According to HSE06 on r2SCAN geometries, a Zn atom (bonded to 4 O; 3.79 Å from the defect) at interstitial H (charge -1; as a hydroxyl; nearest metals Ga at 2.6 Å, Zn at 2.6 Å, Ga at 2.7 Å, Zn at 2.7 Å and In at 3.0 Å) in a-InGaZnO4 model prepared by cooling at 270 K/ps (remark: such values missed their lab check; a learned potential made the glass; it may ionize in a larger cell; metals trap two of the electrons, and in HSE06 such forms are almost never as stable as charge +1; includes a lasting rearrangement of the glass) has a C_Q(⁶⁷Zn) of 29.9 MHz.